First-principles data

According to r2SCAN on HSE06 geometries, the Zn$_{\mathrm{Si}}$–C$_{\mathrm{Si}}$ center in silicon-I (charge -1, spin 1/2, about Cs symmetry, nucleus: Si with 4 Si at 2.36 to 2.37 Å, 3.88 Å from the atom with the most spin, mean of 2 alike) (remark: the isotropic part lacks core polarization) has a ²⁹Si isotropic hf coupling (A$_{xx}$ + A$_{yy}$ + A$_{zz}$)/3 of -9.48 MHz and a ²⁹Si anisotropic HFCC A$_{aniso}$ (A∥ = A$_{iso}$ + 2A_aniso) of -2.45 MHz. According to HSE06, the N$_{\mathrm{C}}$–F$_{\mathrm{C}}$ center in 4H-silicon carbide (4H polytype, charge -1, spin 1/2, on the hexagonal site of C and the quasi-cubic site of C, about C1 symmetry, nucleus: Si with 3 C at 1.89 to 1.94 Å, 2.97 Å from the atom with the most spin) (remark: the isotropic part lacks core polarization) has a ²⁹Si isotropic hf coupling (A$_{xx}$ + A$_{yy}$ + A$_{zz}$)/3 of -282 MHz and a ²⁹Si anisotropic HFCC A$_{aniso}$ (A∥ = A$_{iso}$ + 2A_aniso) of -19.5 MHz. At the HSE06 level, the V$_{\mathrm{Si}}$–F$_{\mathrm{O}}$ center in sinoite (disilicon dinitride oxide) (charge -2, spin 1/2, about C1 symmetry, nucleus: Si with 3 N at 1.63 to 1.79 Å and 1 O at 1.66 Å, 4.46 Å from the atom with the most spin) (remark: the isotropic part lacks core polarization) shows a ²⁹Si isotropic hf coupling (A$_{xx}$ + A$_{yy}$ + A$_{zz}$)/3 of -7.91 MHz and a ²⁹Si anisotropic HFCC A$_{aniso}$ (A∥ = A$_{iso}$ + 2A_aniso) of -1.15 MHz. At the PBEsol on HSE06 geometries level, the O$_{\mathrm{i}}$–H$_{\mathrm{i}}$ center in low quartz (silica) (charge 0, spin 1/2, about C1 symmetry, nucleus: Si with 5 O at 1.63 to 1.95 Å, 1.95 Å from the atom with the most spin) (remark: the isotropic part lacks core polarization) shows a ²⁹Si isotropic hf coupling (A$_{xx}$ + A$_{yy}$ + A$_{zz}$)/3 of 17.8 MHz and a ²⁹Si anisotropic HFCC A$_{aniso}$ (A∥ = A$_{iso}$ + 2A_aniso) of -0.61 MHz. According to PBEsol on HSE06 geometries, the V$_{\mathrm{N}}$–Si$_{\mathrm{N}}$ center in β-silicon nitride (charge -3, spin 1/2, on the N site with 3 Si at a mean 1.74 Å and the N site with 3 Si at a mean 1.74 Å, about C1 symmetry, nucleus: Si with 3 N at 1.75 to 1.80 Å and 1 Si at 2.18 Å, 5.21 Å from the atom with the most spin) (remark: the isotropic part lacks core polarization) has a ²⁹Si isotropic hf coupling (A$_{xx}$ + A$_{yy}$ + A$_{zz}$)/3 of -53.6 MHz and a ²⁹Si anisotropic HFCC A$_{aniso}$ (A∥ = A$_{iso}$ + 2A_aniso) of -2.54 MHz.